First-principles data

| formula | space group | theory | remark | energy relative to the F-43m ordering [meV atom⁻¹] |
|---|---|---|---|---|
| LiNbIrAl | P4/nmm | HISS | doubtful: it includes the strain energy of another functional's geometry | 233.8 |
| TiMnIrRu | P4_2/mmc | hybrid DFT (HSE06) | doubtful: it includes the strain energy of another functional's geometry | -9.180 |
| MgZrRuRh | P-43m | BEEF-vdW | doubtful: it includes the strain energy of another functional's geometry | 1.806 |
| BaSrZrTaO6 | P4_2/mmc | DFT (LDA) | doubtful: it includes the strain energy of another functional's geometry | -2.104 |
| YScZnIn | P4_2/mmc | r2SCAN+SOC | doubtful: it includes the strain energy of another functional's geometry | 18.54 |
| LiZrCoPb | P4_2/mmc | PET-OMat-S (machine-learned potential) | - | 181.4 |
| MgScRhPt | P4/nmm | SG4 | doubtful | -13.32 |
| ZrRuFeSn | P-43m | MS0 | doubtful: it includes the strain energy of another functional's geometry | 1.318 |
| NaSrHfNbO6 | P4_2/mmc | hybrid DFT (HSE06) | - | 7.028 |
| LiNbCoAl | P42/mmc | LAK | doubtful: it includes the strain energy of another functional's geometry | 153.7 |
| SnSiO4 | Pmma | PBEsol+D3(BJ) | doubtful: it includes the strain energy of another functional's geometry | 21.65 |
| TaTcIrAl | P4/nmm | PET-MAD-S 1.6 (machine-learned potential) | - | 35.97 |
| CaLaAuGa | P-43m | DFT (r2SCAN) | doubtful | 32.37 |
| MgHfPtZn | P4_2/mmc | TM | doubtful: it includes the strain energy of another functional's geometry | 30.12 |
| AuSnSb | P-43m | DFT (LDA) | doubtful: it includes the strain energy of another functional's geometry | 3.764 |
| NiAuCuIn | P4222 | DFT (LDA) | doubtful: it includes the strain energy of another functional's geometry | -0.952 |
| HfPdAgAl | P-43m | hybrid DFT (HSE06) | doubtful: it includes the strain energy of another functional's geometry | -4.217 |
| LiZrPdAl | P-43m | r2SCAN+rVV10 | doubtful: it includes the strain energy of another functional's geometry | 144.5 |
| HfRuRhIn | P4/nmm | MACE-MPA-0 (machine-learned potential) | - | -10.34 |
| CaTiIrAl | P4_222 | DFT-PBEsol | - | 99.32 |
| KNaMnH6 | P4_2/mmc | AM05 | doubtful: it includes the strain energy of another functional's geometry | 1.166 |
| LiZrCoSi | P-43m | optB86b-vdW | doubtful: it includes the strain energy of another functional's geometry | 181.8 |
| NaLuRhSb | P-43m | hybrid DFT (HSE06) | doubtful: it includes the strain energy of another functional's geometry | 130.1 |
| ZrIrCuAl | P4_2/mmc | PET-OMat-S (machine-learned potential) | - | 93.69 |